Simulation summary

monoclinic InSiTe2S in C2, under 1 GPa pressure / LDA / calculated band gap: 0.39 eV